Calculated properties

At the PBEsol level, AuCdSi8 (space group Cmmm) shows a volume of 18 Å^3/atom.
At the PBE level, BiSr₃NaO₆ (space group R3̄c) (+1.2% uniaxial strain along [1-100]) shows an electron effective mass of 0.45 m_0.
According to PBEsol, cubic spinel Cr₂CdO₄ (spins ferromagnetic) has a highest spin moment of any atom of 2.849 Bohr magnetons.
At the LDA level, Se (space group R3̄) shows an E − E(P3221) of 40.72 meV per atom, an isotropic shear modulus μ (Hill approximation) of 21.21 GPa, a polycrystalline Young's modulus (Hill) of 51.14 GPa and a νH of 0.206. In experiments on Se (amorphous), the shear modulus is 3.7 GPa, the Young's modulus is 10.3 GPa (293 K) and the Poisson's ratio is 0.322 (293 K).
At the PBEsol level, Al₂PAs (space group Cm) (remark: doubtful) shows an electron effective mass of 0.31 m_0.
According to SevenNet-l3i5 (machine-learned potential), monoclinic ZrO2 (space group P21/c) (+1.5% biaxial strain in the (001) plane) has a strain-induced change in total energy of 5.971 meV per atom and an average in-plane stress (σxx + σyy)/2 (tensile > 0) of 5.148 GPa.
According to PBE, CsCl-type AlPt has a volume of 15 Å^3/atom.
At the r2SCAN level, InAgPt₆ (space group P4/mmm) (+2% biaxial strain in the (110) plane) shows a D(E) averaged from about 0.2 eV below to about 0.2 eV above EF of 0.885 states/eV per atom, a strain-induced change in total energy of 11.17 meV per atom and an average in-plane stress (σxx + σyy)/2 (tensile > 0) of 5.683 GPa.
At the r2SCAN level, WMo2N3 (space group P-6m2) (+2% biaxial strain in the (11-20) plane) shows a volume of 10 Å^3/atom.
According to PET-OMAD-S (machine-learned potential), InGaAsBi (space group Pmm2) (remark: without LO-TO splitting) has a top zone-centre optical mode of 209 cm-1.
According to PBE+D3(BJ), Ga₃InS₄ (space group P3m1) (on the lattice of InGa3Se4) has an elastic constant C33 of 7.03 GPa, an elastic constant C44 of 5.45 GPa and a νH of 0.129.
According to MACE-MPA-0 (machine-learned potential), Cu₃MgO₄ (space group P4̄3m) has a bulk modulus of 121 GPa.